Calculations on B2 N1 Sb1 (#160) with PW91 yield a density of states within about 0.2 eV of the Fermi level of 0.185 states/eV per atom and a mean Fermi velocity of 4.083 10⁵ m/s. Calculations on S1 Te1 Zn2 (#115) with r2SCAN meta-GGA yield a hole mass (harmonic mean over directions) of 0.283 m_e.